Calculated properties

| Compound | System | Method | Remark | Result |
|---|---|---|---|---|
| pair of neutral C and Cs atoms in vacuum | lowest electronic state found, relative to the separate atoms | scalar-relativistic Hartree-Fock | not checked against measurements | interaction energy (0.45 Å apart) 957.1 eV; interaction energy (0.5 Å apart) 717.0 eV; interaction energy (0.6 Å apart) 416.8 eV; interaction energy (0.7 Å apart) 257.2 eV; interaction energy (0.8 Å apart) 167.2 eV; interaction energy (0.9 Å apart) 111.6 eV |
| pair of neutral Br and Lu atoms in vacuum | lowest electronic state found, relative to the separate atoms | scalar-relativistic PBE0 | not checked against measurements | interaction energy (0.8 Å apart) 508.3 eV; interaction energy (0.9 Å apart) 315.4 eV; interaction energy (1 Å apart) 200.0 eV; interaction energy (1.1 Å apart) 128.5 eV; interaction energy (1.2 Å apart) 84.53 eV; interaction energy (1.3 Å apart) 56.18 eV |
| pair of neutral O and Ag atoms in vacuum | lowest electronic state found, relative to the separate atoms | scalar-relativistic ωB97M-V | not checked against measurements | interaction energy (0.2 Å apart) 7131.7 eV; interaction energy (0.25 Å apart) 4424.5 eV; interaction energy (0.3 Å apart) 2884.1 eV; interaction energy (0.35 Å apart) 1974.3 eV; interaction energy (0.4 Å apart) 1410.1 eV; interaction energy (0.45 Å apart) 1033.0 eV |
| pair of neutral V and Y atoms in vacuum | lowest electronic state found, relative to the separate atoms | scalar-relativistic Hartree-Fock | not checked against measurements | interaction energy (0.25 Å apart) 9379.2 eV; interaction energy (0.3 Å apart) 6210.6 eV; interaction energy (0.35 Å apart) 4219.3 eV; interaction energy (0.4 Å apart) 2899.6 eV; interaction energy (0.45 Å apart) 2071.5 eV; interaction energy (0.5 Å apart) 1529.0 eV |
| pair of neutral Sr and Tl atoms in vacuum | lowest electronic state found, relative to the separate atoms | scalar-relativistic MP2 | not checked against measurements; lacks spin-orbit coupling, which matters here | interaction energy (1.8 Å apart) 14.30 eV; interaction energy (2 Å apart) 7.301 eV; interaction energy (2.2 Å apart) 3.626 eV; interaction energy (2.4 Å apart) 1.706 eV; interaction energy (2.6 Å apart) 0.758 eV; interaction energy (2.8 Å apart) 0.355 eV |
| an isolated pair of neutral F and Tl atoms | lowest electronic state found, relative to the separate atoms | scalar-relativistic CCSD(T) | not checked against measurements; lacks spin-orbit coupling, which matters here | interaction energy (1.5 Å apart) 2.744 eV; interaction energy (1.6 Å apart) -0.790 eV; interaction energy (1.8 Å apart) -4.162 eV |
| pair of neutral Ti and Cr atoms in vacuum | lowest electronic state found, relative to the separate atoms | scalar-relativistic LDA | not checked against measurements | interaction energy (0.5 Å apart) 991.3 eV; interaction energy (0.6 Å apart) 521.1 eV; interaction energy (0.7 Å apart) 276.3 eV; interaction energy (0.8 Å apart) 152.1 eV; interaction energy (0.9 Å apart) 85.63 eV; interaction energy (1 Å apart) 48.12 eV |
| pair of neutral Ga and Lu atoms in vacuum | lowest electronic state found, relative to the separate atoms | scalar-relativistic ωB97M-V | not checked against measurements | interaction energy (1.4 Å apart) 29.60 eV; interaction energy (1.5 Å apart) 19.93 eV; interaction energy (1.6 Å apart) 13.48 eV; interaction energy (1.8 Å apart) 6.040 eV; interaction energy (2 Å apart) 2.062 eV; interaction energy (2.2 Å apart) 0.015 eV |
| pair of neutral Ne and Cr atoms in vacuum | lowest electronic state found, relative to the separate atoms | scalar-relativistic MP2 | not checked against measurements | interaction energy (0.9 Å apart) 70.98 eV; interaction energy (1 Å apart) 47.96 eV; interaction energy (1.1 Å apart) 30.79 eV; interaction energy (1.2 Å apart) 19.59 eV; interaction energy (1.3 Å apart) 12.52 eV; interaction energy (1.4 Å apart) 8.157 eV |
| pair of neutral Al and Te atoms in vacuum | lowest electronic state found, relative to the separate atoms | scalar-relativistic PBE0 | not checked against measurements | interaction energy (0.5 Å apart) 1276.4 eV; interaction energy (0.6 Å apart) 753.5 eV; interaction energy (0.7 Å apart) 465.9 eV; interaction energy (0.8 Å apart) 285.5 eV; interaction energy (0.9 Å apart) 177.7 eV; interaction energy (1 Å apart) 114.2 eV |
| pair of neutral Zr and Pt atoms in vacuum | lowest electronic state found, relative to the separate atoms | scalar-relativistic MP2 | not checked against measurements; lacks spin-orbit coupling, which matters here; far from CCSD(T), as second order isn't enough | interaction energy (1.6 Å apart) 7.014 eV; interaction energy (1.8 Å apart) -2.360 eV; interaction energy (2 Å apart) -5.679 eV |
| pair of neutral Cr and Ru atoms in vacuum | lowest electronic state found, relative to the separate atoms | scalar-relativistic ωB97M-V | not checked against measurements | interaction energy (0.25 Å apart) 10761.1 eV; interaction energy (0.3 Å apart) 7032.4 eV; interaction energy (0.35 Å apart) 4700.8 eV; interaction energy (0.4 Å apart) 3278.9 eV; interaction energy (0.45 Å apart) 2351.6 eV; interaction energy (0.5 Å apart) 1725.1 eV |
| pair of neutral Cu and In atoms in vacuum | lowest electronic state found, relative to the separate atoms | scalar-relativistic ωB97M-V | not checked against measurements | interaction energy (0.7 Å apart) 650.8 eV; interaction energy (0.8 Å apart) 398.4 eV; interaction energy (0.9 Å apart) 251.6 eV; interaction energy (1 Å apart) 160.4 eV; interaction energy (1.1 Å apart) 101.5 eV; interaction energy (1.2 Å apart) 63.95 eV |
| pair of neutral Al and Sn atoms in vacuum | lowest electronic state found, relative to the separate atoms | scalar-relativistic LDA | not checked against measurements | interaction energy (1.2 Å apart) 44.62 eV; interaction energy (1.3 Å apart) 29.77 eV; interaction energy (1.4 Å apart) 19.89 eV; interaction energy (1.5 Å apart) 13.07 eV; interaction energy (1.6 Å apart) 8.257 eV; interaction energy (1.8 Å apart) 2.403 eV |
| an isolated pair of neutral Li and Mo atoms | lowest electronic state found, relative to the separate atoms | scalar-relativistic CCSD(T) | not checked against measurements | interaction energy (0.1 Å apart) 8638.4 eV; interaction energy (0.125 Å apart) 5963.3 eV; interaction energy (0.15 Å apart) 4313.5 eV; interaction energy (0.2 Å apart) 2514.8 eV; interaction energy (0.25 Å apart) 1632.7 eV; interaction energy (0.3 Å apart) 1124.9 eV |
| pair of neutral C and I atoms in vacuum | lowest electronic state found, relative to the separate atoms | scalar-relativistic MP2 | not checked against measurements | interaction energy (0.5 Å apart) 695.3 eV; interaction energy (0.6 Å apart) 400.4 eV; interaction energy (0.7 Å apart) 242.0 eV; interaction energy (0.8 Å apart) 153.3 eV; interaction energy (0.9 Å apart) 99.84 eV; interaction energy (1 Å apart) 65.16 eV |
| pair of neutral P and Te atoms in vacuum | lowest electronic state found, relative to the separate atoms | scalar-relativistic LDA | not checked against measurements | interaction energy (0.6 Å apart) 849.6 eV; interaction energy (0.7 Å apart) 511.9 eV; interaction energy (0.8 Å apart) 312.9 eV; interaction energy (0.9 Å apart) 198.6 eV; interaction energy (1 Å apart) 130.6 eV; interaction energy (1.1 Å apart) 87.77 eV |
| pair of neutral Li and Tl atoms in vacuum | lowest electronic state found, relative to the separate atoms | scalar-relativistic LDA | not checked against measurements | interaction energy (0.4 Å apart) 778.2 eV; interaction energy (0.45 Å apart) 561.8 eV; interaction energy (0.5 Å apart) 415.3 eV; interaction energy (0.6 Å apart) 241.1 eV |
| pair of neutral V and I atoms in vacuum | lowest electronic state found, relative to the separate atoms | scalar-relativistic ωB97M-V | not checked against measurements | interaction energy (0.3 Å apart) 7809.8 eV; interaction energy (0.35 Å apart) 5277.6 eV; interaction energy (0.4 Å apart) 3713.7 eV; interaction energy (0.45 Å apart) 2699.9 eV; interaction energy (0.5 Å apart) 1987.1 eV; interaction energy (0.6 Å apart) 1087.8 eV |
| pair of neutral Be and Ca atoms in vacuum | lowest electronic state found, relative to the separate atoms | scalar-relativistic Hartree-Fock | not checked against measurements | interaction energy (0.7 Å apart) 104.1 eV; interaction energy (0.8 Å apart) 68.77 eV; interaction energy (0.9 Å apart) 45.30 eV; interaction energy (1 Å apart) 30.29 eV; interaction energy (1.1 Å apart) 20.86 eV; interaction energy (1.2 Å apart) 14.90 eV |
| pair of neutral Pd and Hf atoms in vacuum | lowest electronic state found, relative to the separate atoms | scalar-relativistic CCSD(T) | not checked against measurements; lacks spin-orbit coupling, which matters here | interaction energy (2 Å apart) -2.019 eV; interaction energy (2.2 Å apart) -2.881 eV |
| pair of neutral Ni and Re atoms in vacuum | lowest electronic state found, relative to the separate atoms | scalar-relativistic LDA | not checked against measurements | interaction energy (0.35 Å apart) 7453.6 eV; interaction energy (0.4 Å apart) 5019.8 eV; interaction energy (0.45 Å apart) 3500.1 eV; interaction energy (0.5 Å apart) 2507.1 eV; interaction energy (0.6 Å apart) 1336.4 eV; interaction energy (0.7 Å apart) 720.1 eV |
| pair of neutral Na and Pt atoms in vacuum | lowest electronic state found, relative to the separate atoms | scalar-relativistic PBE0 | not checked against measurements; lacks spin-orbit coupling, which matters here | interaction energy (0.9 Å apart) 157.3 eV; interaction energy (1 Å apart) 98.86 eV; interaction energy (1.1 Å apart) 62.41 eV; interaction energy (1.2 Å apart) 39.59 eV; interaction energy (1.3 Å apart) 24.82 eV; interaction energy (1.4 Å apart) 15.47 eV |
| pair of neutral Ti and Tl atoms in vacuum | lowest electronic state found, relative to the separate atoms | scalar-relativistic PBE0 | not checked against measurements | interaction energy (0.3 Å apart) 9982.5 eV; interaction energy (0.35 Å apart) 6684.4 eV; interaction energy (0.4 Å apart) 4581.6 eV; interaction energy (0.45 Å apart) 3234.7 eV; interaction energy (0.5 Å apart) 2353.1 eV; interaction energy (0.6 Å apart) 1316.3 eV |